At the r2SCAN meta-GGA level, the (110) surface of Nb5W3 (P4/mmm) (6.8 Å film) shows an E_surf of 2.75 J/m².
According to MS0, the (010) surface of Ag2SiTe3 (Cc) (6.6 Å film) (remark: doubtful: it includes the strain energy of another functional's geometry) has an E_surf of 0.28 J/m².
At the r2SCAN+SOC level, the (001) surface of orthorhombic UTcC₂ (No. 62) (16.4 Å slab) (remark: doubtful: it includes the strain energy of another functional's geometry) shows an E_surf of 2.76 J/m².
At the HSE06 hybrid DFT level, the (100) surface of tetragonal GdCu₂Ge₂ (No. 139) (4.0 Å slab) (remark: doubtful: it includes the strain energy of another functional's geometry) shows an E_surf of 1.42 J/m².
At the HISS level, the (110) surface of tetragonal IrPt₈ (No. 139) (5.9 Å slab) (remark: doubtful: it includes the strain energy of another functional's geometry) shows an E_surf of 1.96 J/m².
At the r2SCAN meta-GGA level, the (100) surface of monoclinic Ti₆CN₂O₃ (No. 12) (6.4 Å slab) shows an E_surf of 1.49 J/m².
According to MS-B86bl, the (101) surface of tetragonal La₃ZnIn₂ (No. 123) (10.8 Å slab) (remark: doubtful: it includes the strain energy of another functional's geometry) has an E_surf of 0.97 J/m².
At the PET-OMAD-S (machine-learned potential) level, the (010) surface of orthorhombic Pb₃SeTe₂ (No. 59) (6.4 Å slab) shows an E_surf of 0.15 J/m².
According to r2SCAN meta-GGA, the (001) surface of monoclinic Au₆Sn₂Bi (No. 15) (7.0 Å slab) has an E_surf of 0.45 J/m².
According to DFT (PBEsol), the (101̄0) surface of hexagonal Y₃RhAl₃Sn₂ (No. 189) (18.6 Å slab) has an E_surf of 1.16 J/m².
According to AM05, the (110) surface of MgZrZn2 (Fm-3m) (6.9 Å film) (remark: doubtful: it includes the strain energy of another functional's geometry) has an E_surf of 1.60 J/m².
According to MACE-MPA-0 (machine-learned potential), the (110) surface of tetragonal TaMn₅Al₄ (No. 123) (8.4 Å slab) has an E_surf of 1.81 J/m².
According to vdW-DF2, the (010) surface of monoclinic Sr₂PtZn (No. 11) (8.8 Å slab) (remark: doubtful: it includes the strain energy of another functional's geometry) has an E_surf of 0.48 J/m².
At the r2SCAN+SOC level, the (100) surface of tetragonal NaBaAgSnSe₄ (No. 82) (7.4 Å slab) shows an E_surf of 0.27 J/m².
According to EAM (force field), the (100) surface of tetragonal Ag₂Al (No. 129) (10.0 Å slab) has an E_surf of 1.09 J/m².
According to r2SCAN+SOC, the (110) surface of tetragonal Nb₅Mo (No. 123) (4.6 Å slab) has an E_surf of 2.39 J/m².